Compound & Space group & measured & Method & Result \\
\hline
triclinic CsGeSSe$_2$Tl & P$\bar{1}$ & - & r2SCAN+rVV10 & size of the S NMR quadrupolar coupling C$_Q$ 23.9 MHz; S NQR frequency ν$_{NQR}$ (highest line) 12.7 MHz \\
orthorhombic Ca$_2$N$_3$U & Immm & - & r²SCAN & enthalpy of formation -1.56 eV atom⁻¹ \\
Y2Pt2Si & C2/c & - & r²SCAN & imaginary part of the interband dielectric function at 3 eV 9.3; imaginary part of the interband dielectric function at 5 eV 8.6 \\
Sr2YVO6 & C2/m & - & r²SCAN & m$_e$* (DOS) 2.0 m_0; effective conduction band density of states (300 K) 7.2e+19 cm⁻³; E$_{CB2}$ − E$_{CB1}$ 0.41 eV; hole effective mass 2.8 m_0; hole DOS mass m$_{dh}$ 5.8 m_0; N$_v$ at 300 K 3.5e+20 cm⁻³ \\
monoclinic AgF$_6$Ir & C2/m & - & r²SCAN & distance between the nearest iridium and fluorine atoms 1.87 Å; distance between the nearest silver and fluorine atoms 2.32 Å \\
2H-niobium diselenide & - & - & r2SCAN+rVV10 & avg. Bader vol. (Nb) 13.9 Å³; avg. Bader vol. (Se) 26.5 Å³ \\
monoclinic Cs$_2$I$_4$InK & P2/m & - & r2SCAN+rVV10 & calculated E$_g$^dir (with SOC) 3.12 eV \\
monoclinic Si (silicon) & C2/m & Si (phase not stated): electron mass 0.19 m_e (light electrons (smaller of two masses)) & r²SCAN & m$_e$* 0.29 m_0 \\